Computed values

Ti5GeSb2 in I4/mcm, tetragonal was studied in DFT-PBEsol, where its incompressibility equals 133 GPa. Within rVV10, a sheet of V3Te2 in I4/mmm, tetragonal (1 layer thick) is found to have an energy of cleavage of 0.54 J m-2. Ta2AlO6 in P42/mnm, tetragonal was studied in DFT (LDA) (remark: doubtful: it includes the strain energy of another functional's geometry), where its formation enthalpy equals -3.21 eV atom⁻¹. The (100) surface plane of Sc2NiIn2Sn4 in Cmmm, orthorhombic (film thickness 6.3 Å) was studied in DFT-r2SCAN, where its workfunction equals 4.15 eV. Within DFT (LDA), the (010) surface plane of Hf2RuPdBi2 in I-42d, tetragonal (film thickness 9.0 Å) (remark: doubtful: it includes the strain energy of another functional's geometry) is found to have an E_surf of 1.57 J m-2. Co_V in D022 vanadium trialuminide in I4/mmm, tetragonal (site fraction 1/9) was studied in AM05, where its DOS within ~0.4 eV of EF equals 0.353 states/eV per atom. Within HISS, the (110) surface plane of dimolybdenum carbide in Pnnm, orthorhombic (film thickness 10.4 Å) (remark: doubtful: it includes the strain energy of another functional's geometry) is found to have an E_surf of 3.04 J m-2. Within DFT-r2SCAN, V_Ni× (site 3 of 3) in Ca2Ni3P4 in P-4m2, tetragonal (36-atom simulation cell) is found to have an average outward displacement of the defect's nearest neighbors of 0.094 angstrom and a maximum host-atom displacement of 0.149 angstrom. Within DFT (LDA), V_Cd× (site 2 of 3) in Pb3Cd3S5Se in P1, triclinic (vs. pure elements, 24 atoms/cell) (remark: doubtful: it includes the strain energy of another functional's geometry) is found to have a formation enthalpy of 2.28 eV. Within DFT-PBEsol, CaAu2Al in Cmcm is found to have a volume per atom of 20.1 A^3/atom. The (100) surface plane of In2GaTe3 in I4/mmm, tetragonal (film thickness 6.4 Å) was studied in DFT-PBEsol, where its E_surf equals 0.42 J m-2. Within DFT-r2SCAN, V_Ag× (site 3 of 3) in La4Pd2Ag5 in P-1, triclinic (33-atom simulation cell) is found to have an average outward displacement of the defect's nearest neighbors of -0.307 angstrom and a maximum host-atom displacement of 2.786 angstrom. Within MGGAC, the (11-20) surface of CaAg2Ga in R-3m (11.3 Å film) is found to have a DOS within ~0.2 eV of EF of 0.565 states/eV per atom. Within EAM (force field), Co4Ni5Pt in Amm2, orthorhombic is found to have a VRH shear modulus G of 69.25 GPa, an isotropic Young's modulus in the Voigt–Reuss–Hill (VRH) scheme of 184.9 GPa, a highest Γ-point phonon frequency of the simulation cell of 309.4 1/cm, an excess enthalpy over a mechanical mixture of I4/mmm Co2Pt3 and I4/mmm Co2Ni3 of -26.62 meV atom⁻¹, a Hill-averaged Poisson ratio of 0.335 and an isotropic aggregate VP of 5.105 km s⁻¹. Within r2SCAN+rVV10, Mn3FeNi12 in Cmmm, orthorhombic is found to have a DOS within ~0.4 eV of EF of 0.535 states/eV per atom, a spin polarisation in the vicinity of the Fermi level of -31.70 % and a largest single-site spin moment (m_max) of 3.611 Bohr magnetons. SnSiCo6Ge4 in P6/mmm was studied in DFT-r2SCAN, where its formation enthalpy equals -0.09 eV atom⁻¹. The (11-20) surface of BaRhZn2 in R3m (8.7 Å film) was studied in DFT-r2SCAN, where its DOS within ~0.2 eV of EF equals 0.436 states/eV per atom. Within DD-RSH-CAM, Y substituting for Zr (site 4 of 4) in Sr4Zr4O11 in P1 (1 in 8) is found to have a theoretical max. energy gap near EF of 2.761 eV, a theoretical energy of the lowest unoccupied state relative to the highest occupied state of 0.993 eV, a net spin magnetisation per cell of 1 Bohr magnetons and a largest single-site spin moment (m_max) of 0.043 Bohr magnetons. Within SevenNet-0 (machine-learned potential), the (100) surface plane of CaCu2Zn2 in I4/mmm, tetragonal (film thickness 4.1 Å) is found to have an E_surf of 0.79 J m-2. Within DFT-r2SCAN, Te substituting for Cu (site 1 of 2) in Cu3SbS4 in Pmn21 (1 in 12) is found to have a DOS within ~0.4 eV of EF of 0.384 states/eV per atom. Within DFT-r2SCAN, the (110) surface plane of IrRhZnAl in F-43m, cubic (film thickness 8.4 Å) is found to have a workfunction of 4.82 eV. Within DFT-r2SCAN, Ga substituting for Pt (site 1 of 2) in D024 TiPt3 in P63/mmc (1 in 24) is found to have a substitutional energy of 0.56 eV. RhPd8 in I4/mmm was studied in vdW-DF2, where its theoretical bandgap energy equals 0.00 eV. Within MS-PBEl, CaSb in P63/mmc, hexagonal is found to have a volume per atom of 33.7 A^3/atom.